{"formula": "hexagonal LiNbB4", "sg": "P6/mmm, No. 191", "xc": "DFT (r2SCAN)", "r2SCAN square-wire resistivity ρ (w = 8 nm, T = 300 K) [μΩ-cm]": 31.4}
{"formula": "tetragonal ThPa3Co4Sn4", "sg": "I-42m, No. 121", "xc": "DFT (r2SCAN)", "r2SCAN square-wire resistivity ρ (w = 8 nm, T = 300 K) [μΩ-cm]": 212.4}
{"formula": "tetragonal ZrNbGe2Sb2", "sg": "P4mm, No. 99", "xc": "DFT (r2SCAN)", "r2SCAN square-wire resistivity ρ (w = 8 nm, T = 300 K) [μΩ-cm]": 49.3}
{"formula": "tetragonal PdTl2", "sg": "I4/mcm, No. 140", "xc": "DFT (r2SCAN)", "r2SCAN square-wire resistivity ρ (w = 8 nm, T = 300 K) [μΩ-cm]": 45.0}
{"formula": "hexagonal HfBe5", "sg": "P6/mmm, No. 191", "xc": "DFT (r2SCAN)", "r2SCAN square-wire resistivity ρ (w = 8 nm, T = 300 K) [μΩ-cm]": 50.8}
{"formula": "ScZrP2", "sg": "P4/mmm", "xc": "DFT (r2SCAN)", "r2SCAN square-wire resistivity ρ (w = 8 nm, T = 300 K) [μΩ-cm]": 23.5}
{"formula": "orthorhombic Ti2VB4", "sg": "Imm2, No. 44", "xc": "DFT (r2SCAN)", "r2SCAN square-wire resistivity ρ (w = 8 nm, T = 300 K) [μΩ-cm]": 18.6}
{"formula": "cubic NaYTl2", "sg": "Fm-3m, No. 225", "xc": "DFT (r2SCAN)", "r2SCAN square-wire resistivity ρ (w = 8 nm, T = 300 K) [μΩ-cm]": 29.0}
{"formula": "tetragonal LiTi3Al4", "sg": "P4/mmm, No. 123", "xc": "DFT (r2SCAN)", "r2SCAN square-wire resistivity ρ (w = 8 nm, T = 300 K) [μΩ-cm]": 26.4}
{"formula": "hexagonal Li7B2", "sg": "P-6m2, No. 187", "xc": "DFT (r2SCAN)", "r2SCAN square-wire resistivity ρ (w = 8 nm, T = 300 K) [μΩ-cm]": 17.2}
{"formula": "hexagonal SrCaNi2P2", "sg": "P-6m2, No. 187", "xc": "DFT (r2SCAN)", "r2SCAN square-wire resistivity ρ (w = 8 nm, T = 300 K) [μΩ-cm]": 19.5}
{"formula": "hexagonal HfN", "sg": "P63/mmc, No. 194", "xc": "DFT (r2SCAN)", "r2SCAN square-wire resistivity ρ (w = 8 nm, T = 300 K) [μΩ-cm]": 38.5}
{"formula": "cubic LiMgIrAl", "sg": "F-43m, No. 216", "xc": "DFT (r2SCAN)", "r2SCAN square-wire resistivity ρ (w = 8 nm, T = 300 K) [μΩ-cm]": 22.4}
{"formula": "tetragonal Ti4MoRuB4", "sg": "P4/m, No. 83", "xc": "DFT (r2SCAN)", "r2SCAN square-wire resistivity ρ (w = 8 nm, T = 300 K) [μΩ-cm]": 17.2}
{"formula": "CrB-type NbB", "xc": "DFT (r2SCAN)", "r2SCAN square-wire resistivity ρ (w = 8 nm, T = 300 K) [μΩ-cm]": 24.0}
{"formula": "hexagonal AcSi3", "sg": "P63/mmc, No. 194", "xc": "DFT (r2SCAN)", "r2SCAN square-wire resistivity ρ (w = 8 nm, T = 300 K) [μΩ-cm]": 14.5}
{"formula": "hexagonal Ti4AlPN2", "sg": "P-6m2, No. 187", "xc": "DFT (r2SCAN)", "r2SCAN square-wire resistivity ρ (w = 8 nm, T = 300 K) [μΩ-cm]": 42.8}
{"formula": "D022 HfAl3", "sg": "I4/mmm", "xc": "DFT (r2SCAN)", "r2SCAN square-wire resistivity ρ (w = 8 nm, T = 300 K) [μΩ-cm]": 27.4}
{"formula": "B2 ScRh", "xc": "DFT (r2SCAN)", "r2SCAN square-wire resistivity ρ (w = 8 nm, T = 300 K) [μΩ-cm]": 22.6}
{"formula": "hexagonal Hf3HgB4", "sg": "P-6m2, No. 187", "xc": "DFT (r2SCAN)", "r2SCAN square-wire resistivity ρ (w = 8 nm, T = 300 K) [μΩ-cm]": 16.5}
{"formula": "tetragonal ZrPd2", "sg": "I4/mmm, No. 139", "xc": "DFT (r2SCAN)", "r2SCAN square-wire resistivity ρ (w = 8 nm, T = 300 K) [μΩ-cm]": 26.4}
{"formula": "CaNiSi3", "sg": "I4mm", "xc": "DFT (r2SCAN)", "r2SCAN square-wire resistivity ρ (w = 8 nm, T = 300 K) [μΩ-cm]": 28.9}
{"formula": "hexagonal RaSn3", "sg": "P63/mmc, No. 194", "xc": "DFT (r2SCAN)", "r2SCAN square-wire resistivity ρ (w = 8 nm, T = 300 K) [μΩ-cm]": 24.5}
{"formula": "tetragonal ScCoAl5", "sg": "P4/mmm, No. 123", "xc": "DFT (r2SCAN)", "r2SCAN square-wire resistivity ρ (w = 8 nm, T = 300 K) [μΩ-cm]": 21.1}